First-principles data

Ga2B4N3P3 (Cm) / PBEsol / average Ga nearest-neighbor distance 1.885 Å
monoclinic Al5 As5 Ga1 In2 N3 (Pm) / r²SCAN / average Ga nearest-neighbor distance 2.170 Å / average Al nearest-neighbor distance 1.933 Å
triclinic ordered Al$_{0.5}$Ga$_{0.5}$B$_5$N$_5$As (P1) / r2SCAN+D3(BJ) / average Ga nearest-neighbor distance 1.936 Å
monoclinic As1 Ga2 I1 (Cm) / rVV10 / average Ga nearest-neighbor distance 2.540 Å
monoclinic ordered InAl$_{0.5}$Ga$_{2.5}$NAs$_3$ (Cm) / PBE / average Ga nearest-neighbor distance 2.175 Å / average Al nearest-neighbor distance 1.904 Å